Calculated properties

Calculations on the (111) surface of B32 LiCd (film thickness 7.6 Å) with PBEsol yield a surface formation energy of 1.22 J/m^2.

Calculations on HfSiO4 (hafnium(IV) silicate) (space group I4_1md) with PBEsol yield a highest phonon frequency at q = 0 for the cell used in the calculation of 884.0 cm⁻¹.